{"compound": "wurtzite AlN alloyed with Cr at 8.33% of the cation sites", "system": "stress-free, one quasi-random Al44Cr4N48 cell, uniform polarization reversal through the layered hexagonal structure", "method": "HSE06 on r²SCAN+rVV10 geometries", "remark": "an electronic state is unsure", "calculated energy gap (at the transition state) [eV]": 2.50}
{"compound": "rutile SnO2", "space_group": "P42/mnm", "system": "Na on Sn's site, charge -3", "method": "DFT (r2SCAN)", "Na self-force constant along the softest principal axis [eV/Å²]": 5.1, "intermediate principal value of the onsite force-constant tensor Φ_ii of the sodium atom [eV/Å²]": 8.9, "largest eigenvalue of the on-site force-constant matrix of Na [eV/Å²]": 9.6}